Simulation summary

Crystal; Symmetry; System; Method; Remark; Result
monoclinic hafnium oxide; #14; Hf-site Mo (MoHf), total spin moment of 2 μB in the -2 charge state and 1 μB in the -3 charge state; HSE; "one charge is never the lowest (negative U); the host also self-traps holes; such values missed their lab check"; PL band width W(0 K) for hole capture by the -3 state 0.46 eV
Si(100)-2×1 surface saturated with H–Si–Si–OH dimers, all oriented the same way within a row; -; "C atom (in C4F5; bonded to 2 F and C; 1.1 Å above the adsorbate-free surface's top heavy atom) of reacted hexafluorobutadiene (split into C4F5 (on Si) and F (on Si)), surface concentration Γ = 0.85 nm⁻²"; r²SCAN on r²SCAN+rVV10 geometries; other products may be lower; net Bader charge of the carbon atom in the ground state 0.93 e
amorphous InGaZnO4 (cooled at 270 K/ps); -; "O atom (bonded to 2 In and 1 Ga; 3.08 Å from the defect) at an O vacancy (charge +2; the missing O was bonded to 1 In, 1 Ga and 2 Zn; nearest metals In at 2.4 Å, Zn at 2.4 Å, Ga at 2.6 Å, Zn at 3.0 Å and Zn at 3.2 Å)"; HSE06 on r²SCAN geometries; "such values missed their lab check; a learned potential made the glass"; ¹⁷O quadrupole coupling constant (C_Q) 4.99 MHz
OH-terminated SiO2(101) (α-cristobalite, single silanols, 4.9 OH nm⁻²); -; "etch step (*O)2SiF2 + HBr(g) → (*O)SiBrF2 + *OH (HBr breaking the Si-O back bond; once the site has reacted with 1 HF), supercell cross-section 1.63 nm²"; r²SCAN+rVV10; so low a frequency is only rough; lower bound on the wavenumber of the unstable (imaginary) mode at the TS 163 cm⁻¹
C2 adsorbed on Si-terminated ZrSi2(021) (axes c < a < b); -; -; rev-vdW-DF2; -; "net charge of the adsorbed species by Bader analysis -2.30 e; work function change upon adsorption at one adsorbate per 0.92 nm² -0.15 eV; highest adsorbate normal-mode frequency (harmonic approximation) 1738 cm⁻¹"
polar orthorhombic ZrO2 (space group Pca2_1) with 3.12% of the cations replaced by Ta and 1.56% of the anions replaced by N; -; zero external stress, one Zr31TaO63N SQS supercell, one domain, index 1 for the long axis and 3 for the polar axis, pointing along P relative to fluorite; r²SCAN+rVV10; not checked against measurements; "C44 88 GPa; C55 90 GPa; C66 126 GPa"
Mo; Im-3m; Mn on Mo's site at the ⟨100⟩ edge dislocation, Burgers vector ⟨100⟩, line along ⟨011⟩, glide plane (011), one defect per 8.9 Å of line; GGA-PBEsol; -; "distance between Mn and its closest neighboring atom at the core 2.42 Å; net charge of Mn at the dislocation core from Löwdin population analysis 0.28 e; separation between the most favourable binding site and the centre of the dislocation core 1.7 Å; excess Voronoi cell volume at its preferred segregation site in the solute-free core -6.2 %"
adsorbate-free W(110); -; "C atom (bonded to H, 2 C and Ru; one of 5 alike) of intact adsorbed RuCp2, surface concentration Γ = 0.88 nm⁻²"; r²SCAN+rVV10; partly dissociated, with a bond stretched by over 18%; "bond distance R(C–H) 1.08 Å; min. C-C bond distance 1.43 Å; largest bond length d(C–C) 1.48 Å; bond distance R(C–Ru) 2.21 Å; perpendicular height above the outermost heavy atom of the adsorbate-free substrate 2.9 Å"